Simulation summary

cubic tantalum(110)/cubic barium sulfide (100) interface, fit 2; r2SCAN+rVV10 (remark: this method failed a lab check: work of separation); work of separation W_sep: 1.26 J/m2
tetragonal iridium oxide (101)/tetragonal magnesium fluoride (101) interface, fit 2; r2SCAN+rVV10 (remark: this method failed a lab check: work of separation); work of separation W_sep: 2.38 J/m2
hexagonal tungsten diboride (0001)/cubic magnesium orthogermanate (111) interface; r2SCAN+rVV10 (remark: this method failed a lab check: work of separation); work of separation W_sep: 3.48 J/m2
cubic MgPd(110)/tetragonal Si3Ge(112) [diamond structure (110)] interface; r2SCAN+rVV10 (remark: this method failed a lab check: work of separation); work of separation W_sep: 2.50 J/m2
P213 CoSi(100) on Pm-3n Cr3Si(100); r2SCAN+rVV10; work of separation W_sep: 4.95 J/m2; minimum atom–atom distance between film and substrate: 2.26 Å; Φ(film) − Φ(substrate): 0.527 eV
P42/mnm IrO2(110) on Fm-3m BaO(100); r2SCAN+rVV10 (remark: this method failed a lab check: work of separation); work of separation W_sep: 1.50 J/m2
rhombohedral bismuth telluride (0001)/tetragonal germanium dioxide (101) interface; r2SCAN+rVV10; work of separation W_sep: 0.252 J/m2; minimum atom–atom distance between film and substrate: 3.19 Å; interfacial dipole shift: -0.189 eV
cubic thulium nitride (100)/rhombohedral gallium oxide (10-11) interface; r2SCAN+rVV10; work of separation W_sep: 1.91 J/m2; minimum atom–atom distance between film and substrate: 1.96 Å; interfacial dipole shift: -2.58 eV
orthorhombic strontium zinc oxide (001)/tetragonal zinc tin arsenide (101) interface; r2SCAN+rVV10; work of separation W_sep: 1.04 J/m2; minimum atom–atom distance between film and substrate: 1.96 Å; interfacial dipole shift: -1.23 eV
titanium nitride (001) on top of indium tantalate (010); r2SCAN+rVV10 (remark: this method failed a lab check: a work of adhesion's change between two substrates); work of separation W_sep: 1.52 J/m2; metal–substrate work of adhesion W_a (not exceeding 2σ_metal): 1.52 J/m2; contact angle (CA): 98.5 °
I41/a SrWO4(001) on Fm-3m SrO(100); r2SCAN+rVV10; work of separation W_sep: 0.785 J/m2; minimum atom–atom distance between film and substrate: 2.54 Å; interfacial dipole shift: 1.61 eV
cubic aluminum(100)/cubic iron monosilicide (100) interface; r2SCAN+rVV10 (remark: this method failed a lab check: work of separation); work of separation W_sep: 3.32 J/m2
tetragonal tin(101)/orthorhombic nickel diantimonide (010) interface; r2SCAN+rVV10; work of separation W_sep: 1.19 J/m2; minimum atom–atom distance between film and substrate: 2.56 Å; Φ(film) − Φ(substrate): -0.607 eV
trigonal Mg4Nb2O9(0001)/cubic beryllium selenide (110) interface; r2SCAN+rVV10; work of separation W_sep: 0.379 J/m2; minimum atom–atom distance between film and substrate: 2.72 Å; interfacial dipole shift: -0.0966 eV
trigonal dititanium oxide (10-10)/cubic ruthenium monosilicide (100) interface; r2SCAN+rVV10 (remark: this method failed a lab check: work of separation); work of separation W_sep: 4.58 J/m2
cubic TbHg(111)/cubic copper(111) interface; r2SCAN+rVV10; work of separation W_sep: 2.41 J/m2; minimum atom–atom distance between film and substrate: 2.57 Å; Φ(film) − Φ(substrate): -1.09 eV